Computed values

Calculations on ringwoodite (Mg$_2$SiO$_4$) with DFT (PBEsol) yield a lowest optical phonon frequency at Γ (imaginary shown as negative) of 201.7 cm-1, a one-third of the trace of the high-frequency dielectric tensor of 3.059, a zero-frequency electronic refractive index (directional average) of 1.749 and a birefringence Δn (n$_e$ − n$_o$) of 0.000. In experiments on Mg2SiO4 (forsterite, Pnma), the size of the birefringence is 0.035 (at 589 nm). In experiments on Mg2SiO4 (olivine), the refractive index is 1.651 (at 589 nm, mean index). With SevenNet-0+D3(BJ) (machine-learned potential), we obtain for hexagonal GaP (under uniaxial strain of +1% in the [11$\bar{2}$0] direction, other dimensions fixed) a lowest optical phonon frequency at Γ (imaginary shown as negative) of 78.13 cm-1. Calculations on InGaP2 [P3m1] (+3% biaxial strain in the (0001) plane) with GFN1-xTB (tight binding) yield a lowest optical phonon frequency at Γ (imaginary shown as negative) of 42.49 cm-1. With r2SCAN meta-GGA, we obtain for monoclinic Co$_2$GeSi [P2$_1$] (+2.4% [001] uniaxial strain) a lowest optical phonon frequency at Γ (imaginary shown as negative) of 114.7 cm-1. With DFT (PBEsol), we obtain for trigonal MoWN$_2$ [P3m1] (+1.5% [0001] uniaxial strain) a lowest optical phonon frequency at Γ (imaginary shown as negative) of 93.52 cm-1. Calculations on rock-salt PbSe [Fm$\bar{3}$m] (-2% equibiaxial strain in (001)) with revTPSS yield a lowest optical phonon frequency at Γ (imaginary shown as negative) of 52.59 cm-1. With MACE-MPA-0 (machine-learned potential), we obtain for CaZn3O4 [Amm2] a lowest optical phonon frequency at Γ (imaginary shown as negative) of 74.96 cm-1. Calculations on Sn4SSeTe2 [Pmm2] with PET-MAD-S 1.6 (machine-learned potential) yield a lowest optical phonon frequency at Γ (imaginary shown as negative) of -114.0 cm-1.